PBE+D3(BJ) predicts that Re2SeTe3 (space group P3m1) (at 6 GPa) has a unit cell dimension a of 3.279 Å, a cell length c of 13.09 Å, a ρ of 11.36 g cm⁻³, an average nearest-neighbor distance ⟨dNN⟩ of 2.628 Å and an average nearest-neighbor distance at the 6-coordinate Re site of 2.648 Å.

GGA-PBE gives GaAl2 (space group P-3m1, No. 164) (under uniaxial strain of +3% in the [0001] direction) a unit cell dimension a of 2.879 Å, a cell length c of 7.295 Å, a ρ of 3.923 g cm⁻³, an average nearest-neighbor distance ⟨dNN⟩ of 2.879 Å, a shortest center-to-vertex distance in the Ga coordination polyhedron of 2.879 Å and a longest center-to-vertex distance in the Ga coordination polyhedron of 2.965 Å.

PBE+U gives Eu2CoC4 (space group Ibam, No. 72) a unit cell dimension a of 7.605 Å, a lattice parameter b of 10.89 Å and a cell length c of 5.232 Å.

rev-vdW-DF2 predicts that Mn2P2S3Se3 (space group R3, No. 146) (+1% isotropic strain within the (0001) plane) has a unit cell dimension a of 6.237 Å, a cell length c of 19.30 Å, a ρ of 3.869 g cm⁻³, an average nearest-neighbor distance ⟨dNN⟩ of 2.230 Å, a shortest center-to-vertex distance in the P coordination polyhedron of 2.062 Å and a longest center-to-vertex distance in the P coordination polyhedron of 2.221 Å.

GGA-PBEsol gives BaFe2PbO6 (space group P4/mmm, No. 123) (-1.6% isotropic strain within the (001) plane) a unit cell dimension a of 3.804 Å, a cell length c of 7.814 Å, a ρ of 8.110 g cm⁻³, an average nearest-neighbor distance ⟨dNN⟩ of 2.070 Å, a shortest center-to-vertex distance in the Ba coordination polyhedron of 2.690 Å and a longest center-to-vertex distance in the Ba coordination polyhedron of 2.756 Å.

r²SCAN predicts that Sn2Si3 (space group Cm, No. 8) (+2% isotropic strain within the (001) plane) has a unit cell dimension a of 14.00 Å, a lattice parameter b of 4.225 Å, a cell length c of 10.22 Å, a ρ of 4.094 g cm⁻³, an average nearest-neighbor distance ⟨dNN⟩ of 2.506 Å and a shortest center-to-vertex distance in the Si coordination polyhedron of 2.398 Å.

GGA-PBEsol predicts that ScInN2 (space group R-3m, No. 166) (+0.75% isotropic strain within the (0001) plane) has a unit cell dimension a of 3.276 Å, a cell length c of 15.50 Å, a ρ of 6.492 g cm⁻³, an average nearest-neighbor distance ⟨dNN⟩ of 2.272 Å, a shortest center-to-vertex distance in the Sc coordination polyhedron of 2.253 Å and a longest center-to-vertex distance in the Sc coordination polyhedron of 2.253 Å.

GGA-PBEsol predicts that Cu5NiSn2 (space group Pm, No. 6) (under uniaxial strain of +0.8% in the [001] direction) has a unit cell dimension a of 4.663 Å, a lattice parameter b of 4.277 Å, a cell length c of 5.446 Å, a ρ of 9.385 g cm⁻³, an average nearest-neighbor distance ⟨dNN⟩ of 2.579 Å and a shortest center-to-vertex distance in the Cu coordination polyhedron of 2.546 Å.

GGA-PBEsol predicts that BST50 (space group Pm, No. 6) has a unit cell dimension a of 3.962 Å, a lattice parameter b of 3.930 Å, a cell length c of 7.912 Å, a ρ of 5.616 g cm⁻³, an average nearest-neighbor distance ⟨dNN⟩ of 2.064 Å and an interaxial angle β in the conventional cell of 90.14 °.

GGA-PBEsol gives Nb2CrN3 (space group Immm, No. 71) (at 3 gigapascals) a unit cell dimension a of 3.034 Å, a lattice parameter b of 4.275 Å, a cell length c of 9.067 Å, a ρ of 7.902 g cm⁻³, an average nearest-neighbor distance ⟨dNN⟩ of 2.093 Å and an average nearest-neighbor distance at the 6-coordinate Cr site of 2.075 Å.

GGA-PBEsol predicts that Pb2TiSnO6 (space group I4mm, No. 107) (-1.5% isotropic strain within the (001) plane) has a unit cell dimension a of 5.569 Å, a cell length c of 8.257 Å, a ρ of 8.780 g cm⁻³, an average nearest-neighbor distance ⟨dNN⟩ of 2.057 Å, a shortest center-to-vertex distance in the O coordination polyhedron of 1.858 Å and a longest center-to-vertex distance in the O coordination polyhedron of 2.157 Å.

GGA-PBEsol predicts that TaNbO4 (space group Cmmm) (at 10 GPa) has a unit cell dimension a of 6.895 Å, a lattice parameter b of 6.905 Å, a cell length c of 2.840 Å, a ρ of 8.296 g cm⁻³, an average nearest-neighbor distance ⟨dNN⟩ of 1.984 Å and a shortest center-to-vertex distance in the Nb coordination polyhedron of 1.995 Å.

PBE+D3(BJ) predicts that Al2B4N5As (space group P3m1, No. 156) has a unit cell dimension a of 2.592 Å, a cell length c of 21.95 Å, a ρ of 3.149 g cm⁻³, an average nearest-neighbor distance ⟨dNN⟩ of 1.683 Å, a shortest center-to-vertex distance in the Al coordination polyhedron of 1.825 Å and a longest center-to-vertex distance in the Al coordination polyhedron of 2.274 Å.

PBE+D3(BJ) gives HfReS2Se2 (space group P-6m2, No. 187) (+2.4% isotropic strain within the (0001) plane) a unit cell dimension a of 3.508 Å, a cell length c of 12.07 Å, a ρ of 7.574 g cm⁻³, an average nearest-neighbor distance ⟨dNN⟩ of 2.554 Å, a shortest center-to-vertex distance in the Se coordination polyhedron of 2.655 Å and a longest center-to-vertex distance in the Se coordination polyhedron of 2.655 Å.

Experimentally, HfTiO4 (Pbcn) has a density of 7.21 g/cm³. GGA-PBE predicts that hafnium titanate (space group I41md, No. 109) has a unit cell dimension a of 6.738 Å, a cell length c of 6.199 Å, a ρ of 6.852 g cm⁻³ and an average nearest-neighbor distance ⟨dNN⟩ of 1.982 Å.

GGA-PBEsol predicts that Ga3As2Sb (space group P3m1) has a unit cell dimension a of 4.115 Å, a cell length c of 10.08 Å, a ρ of 5.400 g cm⁻³, an average nearest-neighbor distance ⟨dNN⟩ of 2.480 Å, a shortest center-to-vertex distance in the Ga coordination polyhedron of 2.444 Å and a longest center-to-vertex distance in the Ga coordination polyhedron of 2.642 Å.

PBE+U gives BaMn2B2O6 (space group I4/mcm, No. 140) a unit cell dimension a of 9.611 Å and a cell length c of 7.049 Å.

GGA-PBE gives V4Fe4Ga7 (space group I4/mmm, No. 139) a unit cell dimension a of 12.96 Å and a cell length c of 4.944 Å.

GGA-PBE predicts that Tb6Co2In (space group Immm) has a unit cell dimension a of 9.376 Å, a lattice parameter b of 9.729 Å and a cell length c of 10.01 Å.

r²SCAN predicts that GaAl2B3N6 (space group P3m1, No. 156) has a unit cell dimension a of 2.861 Å, a cell length c of 14.10 Å, a ρ of 3.990 g cm⁻³ and an average nearest-neighbor distance ⟨dNN⟩ of 1.658 Å.

GGA-PBE gives MgCdSn2Se4 (space group Cmmm, No. 65) (under uniaxial strain of +0.8% in the [001] direction) a unit cell dimension a of 8.256 Å, a lattice parameter b of 11.71 Å, a cell length c of 4.178 Å, a ρ of 5.673 g cm⁻³, an average nearest-neighbor distance ⟨dNN⟩ of 2.896 Å and a shortest center-to-vertex distance in the Mg coordination polyhedron of 2.849 Å.

GGA-PBE predicts that SrCaAl2O6 (space group P4/mmm, No. 123) (at 9 gigapascals) has a unit cell dimension a of 5.277 Å, a cell length c of 3.724 Å, a ρ of 4.446 g cm⁻³, an average nearest-neighbor distance ⟨dNN⟩ of 2.017 Å, a shortest center-to-vertex distance in the Ca coordination polyhedron of 2.616 Å and a longest center-to-vertex distance in the Ca coordination polyhedron of 2.639 Å.

GGA-PBE gives YSc2N3 (space group Immm, No. 71) a unit cell dimension a of 3.283 Å, a lattice parameter b of 4.676 Å, a cell length c of 9.874 Å, a ρ of 4.838 g cm⁻³, an average nearest-neighbor distance ⟨dNN⟩ of 2.280 Å and a shortest center-to-vertex distance in the Y coordination polyhedron of 2.338 Å.

GGA-PBE predicts that HfNb7C2N6 (space group Pmm2, No. 25) (at 5 gigapascals) has a unit cell dimension a of 4.402 Å, a lattice parameter b of 4.407 Å, a cell length c of 8.960 Å, a ρ of 8.950 g cm⁻³, an average nearest-neighbor distance ⟨dNN⟩ of 2.201 Å and a shortest center-to-vertex distance in the Hf coordination polyhedron of 2.202 Å.